First-principles data

PBEsol on HSE06 geometries run on silicon, F at an interstitial site complexed with Zn on a lattice site, charge 0, spin 1/2, about Cs symmetry, nucleus: F with 1 Si at 1.65 Å and 1 Zn at 2.07 Å, part of the defect, 2.89 Å from the atom with the most spin (remark: in a test radical the isotropic part was over 25% off the all-electron value) finished: a_iso(¹⁹F) = 32.4 MHz, ¹⁹F dipolar hyperfine coupling T (A∥ = A_iso + 2T) = 6.35 MHz
r2SCAN on HSE06 geometries run on α-quartz germania, substitutional F impurity at the O site, charge 0, spin 1/2, about C1 symmetry, nucleus: F with 1 Ge at 1.74 Å, part of the defect, 2.49 Å from the atom with the most spin (remark: this charge is never the stable one; in a test radical the isotropic part was over 25% off the all-electron value) finished: a_iso(¹⁹F) = 732 MHz, ¹⁹F dipolar hyperfine coupling T (A∥ = A_iso + 2T) = 113 MHz
DFT-HSE06 run on zinc-blende GeSi, F at an interstitial site complexed with a vacant Ge site, an ordered alloy, charge -2, spin 1/2, about Cs symmetry, nucleus: F with 1 Si at 1.62 Å, part of the defect, 2.77 Å from the atom with the most spin (remark: rough, as it's sensitive to the k-mesh; in a test radical the isotropic part was over 25% off the all-electron value) finished: a_iso(¹⁹F) = -0.86 MHz, ¹⁹F dipolar hyperfine coupling T (A∥ = A_iso + 2T) = 13.7 MHz
DD-PBE0 on HSE06 geometries run on gallium(III) nitride, vacant Ga site complexed with a substitutional F impurity at the N site, charge 0, spin 1/2, about C1 symmetry, nucleus: F with 3 Ga at 2.06 to 2.11 Å, part of the defect, 3.62 Å from the atom with the most spin finished: a_iso(¹⁹F) = -4.75 MHz, ¹⁹F dipolar hyperfine coupling T (A∥ = A_iso + 2T) = 1.74 MHz, spin-up minus spin-down electron count in the atom's Voronoi cell = 0.000 electrons
PBEsol on HSE06 geometries run on α-quartz silicon dioxide, F at an interstitial site complexed with a substitutional As impurity at the Si site, charge +1, spin 1/2, about C1 symmetry, nucleus: F with 1 O at 1.93 Å, part of the defect and with the most spin (remark: in a test radical the isotropic part was over 25% off the all-electron value) finished: a_iso(¹⁹F) = 353 MHz, ¹⁹F dipolar hyperfine coupling T (A∥ = A_iso + 2T) = 853 MHz
DFT-HSE06 run on IGZO in #10, F at an interstitial site complexed with a substitutional F impurity at the O site, Ga and Zn ordered in rows, charge +1, spin 1/2, on the O site with 2 Ga and 2 Zn at a mean 1.99 Å, about C1 symmetry, nucleus: F with 1 Ga at 1.91 Å and 2 Zn at 1.95 to 2.07 Å, part of the defect, 2.33 Å from the atom with the most spin (remark: in a test radical the isotropic part was over 25% off the all-electron value) finished: a_iso(¹⁹F) = 25.0 MHz, ¹⁹F dipolar hyperfine coupling T (A∥ = A_iso + 2T) = 38.0 MHz
DFT-HSE06 run on zinc-blende silicon carbide, substitutional F impurity at the C site, 3C polytype, charge +2, spin 1/2, about C3v symmetry, nucleus: F with 1 Si at 1.82 Å, part of the defect, 2.35 Å from the atom with the most spin (remark: probably depends on the cell's size; in a test radical the isotropic part was over 25% off the all-electron value) finished: a_iso(¹⁹F) = 1089 MHz, ¹⁹F dipolar hyperfine coupling T (A∥ = A_iso + 2T) = 5.08 MHz
DD-PBE0 on HSE06 geometries run on bixbyite indium(III) oxide in #206, F at an interstitial site complexed with a substitutional F impurity at the O site, charge +1, spin 1/2, about C1 symmetry, nucleus: F with 3 In at 2.16 to 2.31 Å, 1 O at 2.39 Å and 1 F at 2.41 Å, part of the defect, 2.39 Å from the atom with the most spin finished: a_iso(¹⁹F) = 25.7 MHz, ¹⁹F dipolar hyperfine coupling T (A∥ = A_iso + 2T) = 67.3 MHz, spin-up minus spin-down electron count in the atom's Voronoi cell = 0.031 electrons
DFT-HSE06 run on sinoite (disilicon dinitride oxide), vacant N site complexed with a substitutional F impurity at the O site, charge -1, spin 1/2, about C1 symmetry, nucleus: F with 1 Si at 1.68 Å, part of the defect, 1.68 Å from the atom with the most spin (remark: in a test radical the isotropic part was over 25% off the all-electron value) finished: a_iso(¹⁹F) = 98.2 MHz, ¹⁹F dipolar hyperfine coupling T (A∥ = A_iso + 2T) = 23.8 MHz
DFT-HSE06 run on hexagonal La2O3 in P-3m1, F on O's site, charge 0, spin 1/2, on the O site with 6 La at a mean 2.73 Å, about C3v symmetry, nucleus: F with 6 La at 2.79 to 2.84 Å and 6 O at 3.08 to 3.11 Å, part of the defect, 5.04 Å from the atom with the most spin (remark: this charge is never the stable one; the defect's images may have set the spin's place; in a test radical the isotropic part was over 25% off the all-electron value) finished: a_iso(¹⁹F) = 0.52 MHz, ¹⁹F dipolar hyperfine coupling T (A∥ = A_iso + 2T) = 3.73 MHz
DD-PBE0 on HSE06 geometries run on monoclinic hafnia in #14, substitutional F impurity at the O site complexed with a substitutional C impurity at the O site, charge +2, spin 1/2, on the O site with 3 Hf at a mean 2.08 Å and the O site with 3 Hf at a mean 2.08 Å, about C1 symmetry, nucleus: F with 3 Hf at 2.15 to 2.25 Å, part of the defect, 2.74 Å from the atom with the most spin finished: a_iso(¹⁹F) = 68.7 MHz, ¹⁹F dipolar hyperfine coupling T (A∥ = A_iso + 2T) = 17.0 MHz, spin-up minus spin-down electron count in the atom's Voronoi cell = 0.014 electrons
DD-PBE0 on HSE06 geometries run on rutile TiO2 in P42/mnm, F on O's site, charge 0, spin 1/2, about Cs symmetry, nucleus: F with 3 Ti at 2.08 to 2.14 Å, part of the defect, 2.08 Å from the atom with the most spin finished: a_iso(¹⁹F) = -4.02 MHz, ¹⁹F dipolar hyperfine coupling T (A∥ = A_iso + 2T) = 12.9 MHz, spin-up minus spin-down electron count in the atom's Voronoi cell = 0.015 electrons
DD-PBE0 on HSE06 geometries run on monoclinic zirconium dioxide, H at an interstitial site complexed with F at an interstitial site, charge +1, spin 1/2, about C1 symmetry, nucleus: F with 2 O at 2.14 to 2.31 Å and 3 Zr at 2.25 to 2.47 Å, part of the defect, 2.14 Å from the atom with the most spin finished: a_iso(¹⁹F) = 304 MHz, ¹⁹F dipolar hyperfine coupling T (A∥ = A_iso + 2T) = 153 MHz, spin-up minus spin-down electron count in the atom's Voronoi cell = 0.078 electrons
DD-PBE0 on HSE06 geometries run on monoclinic gallium(III) oxide, vacant Ga site complexed with a substitutional F impurity at the O site, charge 0, spin 1, on the Ga site with 4 O at a mean 1.84 Å and the O site with 3 Ga at a mean 1.91 Å, about C1 symmetry, nucleus: F with 2 Ga at 1.95 to 1.97 Å, part of the defect, 6.33 Å from the atom with the most spin finished: a_iso(¹⁹F) = -0.08 MHz, ¹⁹F dipolar hyperfine coupling T (A∥ = A_iso + 2T) = 1.21 MHz, spin-up minus spin-down electron count in the atom's Voronoi cell = 0.001 electrons
r2SCAN on HSE06 geometries run on alpha-aluminum oxide in #167, H at an interstitial site complexed with a substitutional F impurity at the O site, charge -1, spin 1/2, about C1 symmetry, nucleus: F with 2 Al at 1.82 to 1.95 Å and 1 H at 2.00 Å, part of the defect, 2.87 Å from the atom with the most spin (remark: this charge is never the stable one; in a test radical the isotropic part was over 25% off the all-electron value) finished: a_iso(¹⁹F) = 349 MHz, ¹⁹F dipolar hyperfine coupling T (A∥ = A_iso + 2T) = 88.4 MHz